Simulation summary

Calculations on the decomposition of surface-bound MoO2I2 to surface-bound MoO2I and I on Mo(110) with 14.3 coadsorbed Al atoms per nm² (1.12 nm² cell) with rev-vdW-DF2 yield a transition-state Mo–I bond length for the bond being broken of 5.03 angstrom, a TS imaginary mode frequency with a frozen slab (absolute value) of 22 cm-1, a net Bader charge of the adsorbate at the transition state of -3.97 e and a ZPE correction to E_a,fwd of 0.01 eV.
With r2SCAN, we obtain for a scandium-on-magnesium substitution in rock-salt magnesium monoxide (net spin 0 μB at charge +1 and 1 μB at charge 0) (remark: from an extrapolated curve; such barriers missed their lab check, and real ones can be far lower) a ΔE_b for electron capture, q = +1 (classical, from potential energy curves along the configuration coordinate) of 0.22 eV and a Marcus-theory energy barrier to electron capture, initial charge +1 of 0.23 eV.
With r2SCAN, we obtain for an O atom (bonded to 1 In and 2 Ga; 2.96 Å from the defect) at an O vacancy holding one H (charge -1; as H on metal; the missing O was bonded to 3 Ga; nearest metals Ga at 1.6 Å, Ga at 2.1 Å, Ga at 2.9 Å, In at 3.1 Å and In at 3.4 Å) in a-In-Ga-O (cation ratio In:Ga = 1:2) (remark: not checked against measurements; a learned potential made the glass; metals trap two of the electrons, and in HSE06 such forms are almost never as stable as charge +1; includes a lasting rearrangement of the glass; without the cell's charged background, about 0.2 eV higher per unit of positive charge; with the core hole its sign may differ) an initial-state O 1s core-level binding energy shift relative to the O average in the defect-free film of 0.19 eV and a defect-induced initial-state shift in the O 1s binding energy of the same atom of 0.02 eV.
Calculations on an ordered monolayer of the amine C8H19N (R-NH2 → RNH2*, R = octyl) on bare Rh(111) with r²SCAN+rVV10 on rev-vdW-DF2 geometries (remark: not checked against measurements; a small difference, which magnifies errors) yield a differential reaction energy per molecule from 4.02 to 4.60 molecules/nm² (negative = favorable) of -0.7 eV and a differential reaction energy per molecule from 4.60 to 5.36 molecules/nm² (negative = favorable) of -1.1 eV.
Calculations on H interstitial near the amorphous ZrO2/amorphous Al2O3 interface (5.8 Å into the amorphous ZrO2 from interface 2, bonded to 1 O at charge +1, bonded to 2 Zr at charge -1, Fermi level at the VBM of amorphous ZrO2, against H2 molecules) with HSE06 (remark: one site in one model; its depth differs with its charge; not checked against measurements) yield an E^f (q = +1) of -3.65 eV.
Calculations on the gas-phase protolysis Al(CH3CH(CH3)O)(CH3)2 + CH3SH → Al(CH3S)(CH3)2 + CH3CH(CH3)OH with PBE0-D3(BJ)//ωB97X-D3(BJ) (remark: the same calculation in ωB97M-V missed its lab check on activation energies; the saddle lies below the separated products) yield an activation enthalpy ΔH‡ at 298 K for the singlet pathway from isolated reactants of -37.6 kJ/mol.
Calculations on a Zn atom (bonded to 5 O; to 4 O without the defect; 2.65 Å from the defect) at interstitial H (charge -1; as a hydroxyl; nearest metals Ga at 2.3 Å, Zn at 2.6 Å, Zn at 2.7 Å, Ga at 2.7 Å and Ga at 3.4 Å) in a-Ga-Zn-O (cation ratio Ga:Zn = 1:5) with r2SCAN (remark: not checked against measurements; a learned potential made the glass; metals trap two of the electrons, and in HSE06 such forms are almost never as stable as charge +1; without the cell's charged background, about 0.2 eV higher per unit of positive charge; with the core hole its sign may differ) yield an initial-state Zn 1s core-level binding energy shift relative to the Zn average in the defect-free film of -0.30 eV and a defect-induced initial-state shift in the Zn 1s binding energy of the same atom of -0.13 eV.
With r²SCAN with a full core hole, we obtain for an O atom (neighbours Zn at 1.83 Å (which has 4 O), Zn at 1.87 Å (4 O), In at 2.08 Å (5 O)) in amorphous mixed oxide of indium, gallium and zinc in the atomic proportions 2:1:3 (defect-free, quenched sample 7, 1 eV broadening, energy scale calibrated to ZnO's measured peak) (remark: such values missed their lab check; a learned potential made the glass) an O K-edge onset energy (σ = 0.25 Mb) of 531.74 eV, a spectral centroid E_c of the oxygen K-edge absorption in the range 528 to 548 eV of 538.77 eV, a position of the 1st of 4 absorption peaks at the O K edge of 534.0 eV, an energy position of oxygen K-edge XANES peak 2 of 4 of 537.1 eV, an energy position of peak 3 of 4 in the O K-edge absorption spectrum of 540.2 eV and a 4th peak energy in O K-XANES (of 4 peaks) of 543.9 eV.
Calculations on the reaction O-H* + Pt(acac)2 → O-Pt(acac)* + Hacac (first ligand exchange) on hydroxylated α-Al2O3(0001) with 15.3 bridging OH per nm² (1.37 nm² cell) with r²SCAN+rVV10 yield a zero-point energy correction to the activation barrier from the adsorbed state of -0.12 eV, a change in zero-point energy from the separated reactants to the transition state of -0.12 eV, a zero-point correction to the adsorption energy of the unreacted molecule of 0.00 eV and a ZPE(separated products) − ZPE(separated reactants) of -0.04 eV.
Calculations on an O atom (bonded to 2 Ga and 2 Zn; to 2 Ga and 1 Zn without the defect; 3.47 Å from the defect) at an O vacancy (charge +2; the missing O was bonded to 4 Zn; nearest metals Zn at 1.9 Å, Zn at 2.0 Å, Zn at 2.2 Å, Zn at 2.5 Å and Zn at 3.4 Å) in amorphous In-Ga-Zn oxide (In:Ga:Zn = 1:1:4) with HSE06 on r²SCAN geometries (remark: such values missed their lab check; a learned potential made the glass; includes a lasting rearrangement of the glass) yield a ¹⁷O quadrupolar coupling constant C_Q of -3.68 MHz.
With RPBE, we obtain for grain-boundary diffusion of interstitial C along the Σ3 (112)[1-10] STGB of CsCl-type RhAl (remark: not checked against measurements) a defect formation energy at the boundary minus that of the same defect in bulk RhAl of -1.81 eV.
With ωB97M-V/SMD//B3LYP-D4, we obtain for the second intermediate in the aqueous cleavage of the Ge-Ge bond of GeH2(GeH3)-GeH3 (a cluster model of germanium) by OH⁻ (no further explicit waters, etchant at 1 mol/L, associative path; at this point: with the bond broken and a new group on the center) a partial charge on the central Ge from IAO population analysis of 0.69 e, an intrinsic atomic orbital (IAO) charge of the departing germanium of -0.41 e and a Ge–O Wiberg index for the newly created bond of 0.75.
Calculations on an O atom (bonded to 3 Ga at 1.84 to 1.89 Å) in amorphous mixed oxide of indium, gallium and zinc in the atomic proportions 1:4:1 (defect-free, quenched sample 6) with LAK on r²SCAN geometries (remark: such values missed their lab check; a learned potential made the glass) yield a ¹⁷O quadrupolar coupling constant C_Q of 5.43 MHz.
Calculations on a platinum-on-germanium substitution in triclinic ordered GeSe0.25S0.75 [P-1] (an ordered alloy, on the 2i site with 2 S + 1 Se neighbours at a mean 2.48 Å, in the growth that favours it most, with chemical potentials relative to the elements of -1.48 eV for Pt and 0 eV for Ge) with r²SCAN+rVV10 with HSE06 band edges (remark: not checked against measurements) yield an E_form at the VBM (q = +1) of 2.11 eV, an E_form at the VBM (q = 0) of 2.27 eV, an E_form at the VBM (q = -1) of 3.02 eV, an E_form at the VBM (q = -2) of 3.76 eV, an E_form at the VBM (q = -4) of 6.97 eV and a formation energy for E_F in the middle of the band gap of 2.14 eV.
With DD-r²SCAN, we obtain for the aluminum-phosphorus pair (Al_Si–P_Si) in sinoite (disilicon dinitride oxide) (in its lowest form at each charge) (remark: the supercell may bias an open shell's anisotropy; not checked against measurements) a lowest principal value of the defect elastic dipole, q = +1, Fermi energy at the valence-band maximum (expansion positive) of -3.2 eV, a median eigenvalue of P_ij for q = +1 and E_F = E_v (positive = lattice expansion) of -0.4 eV and a largest eigenvalue of the defect force-dipole tensor at charge +1, with the Fermi level at the valence band edge (positive when the defect expands the lattice) of 1.9 eV.
With r²SCAN+rVV10, we obtain for CH4 on bare TiO2 anatase (001) (coverage 0.78 per nm², intact) (remark: the real surface's reconstruction is left out; the surface is metastable, as it has a lower form) a Q_Bader(adsorbate), net of -0.01 e and an adsorption-induced vacuum level shift of -0.06 eV.
With HSE06, we obtain for interstitial H in amorphous In-W oxide (In:W = 5:1) (remark: a learned potential made the glass; not checked against measurements) a SD over sites of the lowest one-hop proton transfer barrier to another O, charge state +1 of 0.35 eV.
With r²SCAN+rVV10 on rev-vdW-DF2 geometries, we obtain for an ordered monolayer of the carboxylic acid C12H24O3 (R-COOH → RCOO* + ½ H2, R = 11-hydroxyundecyl) on clean gold (111) surface (4.58 molecules per nm², 1 per cell) (remark: not checked against measurements; without the herringbone reconstruction) an energy change per molecule on reaction of the gas with the uncoated surface (negative if energy is released) of -0.77 eV and a Φ_bare of 5.25 eV.
Calculations on an O atom (neighbours In at 2.07 Å (which has 6 O), In at 2.10 Å (4 O), In at 2.11 Å (5 O); 2.62 Å from the defect) at an O vacancy holding one H (charge -1; as H on metal; the missing O was bonded to 4 In; nearest metals In at 1.7 Å, In at 2.3 Å, In at 2.4 Å, In at 2.7 Å and In at 3.2 Å) in a-In-Ga-O (cation ratio In:Ga = 3:1) with r²SCAN ΔSCF (remark: not checked against measurements; a learned potential made the glass; it may ionize in a larger cell; metals trap two of the electrons, and in HSE06 such forms are almost never as stable as charge +1; without the cell's charged background, about 0.2 eV higher per unit of positive charge) yield an O 1s binding energy relative to the average for oxygen in the defect-free film of -0.73 eV.
With r2SCAN, we obtain for the bound vacancy–chlorine pair in hexagonal titanium [P63/mmc] (vacancies in equilibrium, under 1 bar of Cl2, if no compound forms) (remark: not checked against measurements) a log₁₀ solubility of Cl (Cl/host atomic ratio) at 100 °C of -11.3, a log₁₀ solubility of Cl (Cl/host atomic ratio) at 400 °C of -8.0 and a log₁₀ solubility of Cl (Cl/host atomic ratio) at 800 °C of -6.3.
With r²SCAN+rVV10, we obtain for one Mo adatom on the Ag(111) surface biaxially compressed by 3% a nearest-neighbour distance to Ag at the saddle point for the most facile hop of 2.77 angstrom, a transition-state height above the clean surface's topmost atom, for the lowest-barrier hop of 2.25 angstrom, a Bader charge at the saddle point for the most favorable hop of 0.38 e and a magnitude of the Hirshfeld atomic spin population N↑ − N↓ of the adatom at the easiest hop's saddle point of 4.67 Bohr magnetons.
With r2SCAN, we obtain for Br bound to the Ta vacancy in hexagonal tantalum(III) nitride [P-6m2] (Br next to 6 N and 7 Ta, including the vacancy's formation, Br taken from Br2 gas, removed Ta referred to the pure element) (remark: not checked against measurements) a solution energy without ZPE correction of 8.16 eV and a zero-point-corrected energy of solution ΔE_sol of 8.19 eV.
With RPBE on rescaled PBEsol geometries, we obtain for a suspended 1.52 nm diameter [2-1-10]-oriented nanowire of hexagonal cobalt metal [P63/mmc] (43 atoms per repeat) (remark: a lower magnetic state may have been missed) an electronic density of states at the Fermi energy, N(E_F) of 1.05 states/(eV atom).
Calculations on the band of the bend of OH bonded to Si (the higher in wavenumber of 2 such; one mode per cell) at the reacting site after the step O-H* + SiMe3(OMe) → O-SiMe2(OMe)* + CH4 on a-SiO2 (4.1 OH/nm²) (1.5 nm² cell) with r²SCAN+rVV10 (remark: such values missed their lab check in r2SCAN+rVV10; one small patch, and a learned potential made the glass; the product may have lower forms) yield an ω_harm of 1218 cm-1.
With r2SCAN, we obtain for an O atom (bonded to 4 In; 3.70 Å from the defect) at an O vacancy (charge +2; the missing O was bonded to 2 In and 1 Zn; nearest metals In at 2.4 Å, Zn at 2.5 Å, In at 2.6 Å, In at 3.3 Å and In at 3.6 Å) in amorphous mixed oxide of indium, gallium and zinc in the atomic proportions 10:1:1 (remark: such values missed their lab check; a learned potential made the glass; the structure isn't a minimum in HSE06; includes a lasting rearrangement of the glass) a ¹⁷O quadrupolar coupling constant C_Q of 2.93 MHz and an EFG tensor asymmetry of 0.69.
Calculations on the oxygen-titanium pair (O_N–Ti_Al) in wurtzite aluminium nitride (charge +1, spin 1/2, about Cs symmetry, nucleus: Al with 4 N at 1.89 to 1.90 Å, 3.18 Å from the atom with the most spin, mean of 2 alike) with PBEsol on HSE06 geometries (remark: the isotropic part lacks core polarization) yield a ²⁷Al isotropic hyperfine coupling constant of 4.37 MHz and a ²⁷Al anisotropic hyperfine constant b (A∥ = a + 2b) of 0.75 MHz.
With r²SCAN+rVV10 + transition-state theory with a kT/h prefactor, we obtain for a regular Zn-O bond near the interface of amorphous Al2O3 on ZnO(11-20) (0.1 Å into the ZnO from interface 1, total charge 0, reaction: Zn-O + H2 → Zn-H + H-O) (remark: one path at one site in one model; not checked against measurements) a log10(k_rev/s⁻¹) with zero-point energy correction at 125 °C of 8.0 and a log10(k_rev/s⁻¹) with zero-point energy correction at 400 °C of 10.2.
With r2SCAN, we obtain for interstitial Ar in B4C [Cm] (remark: the guest may have taken a host atom's site) a closest argon–carbon distance, charge state +2 of 1.71 angstrom, a closest argon–carbon distance, charge state 0 of 1.73 angstrom and a closest argon–carbon distance, charge state -2 of 1.75 angstrom.
With r²SCAN+rVV10, we obtain for the reaction Si-O + NH3 → Si-NH2 + H-O of one molecule with one Si-O bond in amorphous phase of La2Si2O7 (at one 1.64 Å bond picked for a low product, with the attacked Si bonded to 4 O, and the leaving O to 1 Si and 2 La at angles of 86° and 165° to the bond) (remark: this method missed its lab check on reaction energies; a learned potential made the glass; other bonds change too; the search is unsure in glasses with a metal) a Gibbs free energy of reaction at 25 °C with each gas at 1 bar of 0.28 eV, a Gibbs free energy of reaction at 400 °C with each gas at 1 bar of 0.92 eV and a Gibbs free energy of reaction at 900 °C with each gas at 1 bar of 1.74 eV.
Calculations on a regular C-C bond with added Cl near the interface of SiO2 on the polar faces of 4H-SiC (model 4) (1.1 Å into the 4H-SiC from interface 1, the Si face, (0001), of 4H-SiC against SiO2) with TASK (remark: one site in one model; the passivant doesn't stay bonded at the defect; the defect moves or rebonds away from this site; its depth differs with its charge; the same calculation in HSE06 missed its lab check) yield a defect level (+1/-1) above E_V of 4H-SiC of 0.93 eV.
Calculations on a lanthanum-on-bismuth substitution in Aurivillius-phase strontium bismuth tantalum oxide [Cmc21] with r²SCAN with HSE06 band edges (remark: less sure for a partly filled d or f shell; the carriers may be the host's own; a charge may not be stable; the host's gap is unsure) yield a (4+/2+) thermodynamic transition level above the valence band edge of 0.88 eV, a (4+/2+) thermodynamic transition level below the conduction band edge of 2.88 eV, a (2+/0) thermodynamic transition level above the valence band edge of 0.90 eV and a (2+/0) thermodynamic transition level below the conduction band edge of 2.87 eV.
Calculations on an In atom (bonded to 5 O; to 6 O without the defect; 2.45 Å from the defect) at an O vacancy holding one H (charge -1; as H on metal; the missing O was bonded to 1 In, 1 Ga and 2 Zn; nearest metals Zn at 1.8 Å, Zn at 1.9 Å, Ga at 2.1 Å, In at 2.4 Å and In at 3.4 Å) in amorphous In-Ga-Zn oxide (In:Ga:Zn = 2:3:1) with r2SCAN (remark: such values missed their lab check, which had only other elements; a learned potential made the glass; metals trap two of the electrons, and in HSE06 such forms are almost never as stable as charge +1) yield a quadrupole coupling constant C_Q of ¹¹⁵In of -346 MHz and an EFG tensor asymmetry of 0.77.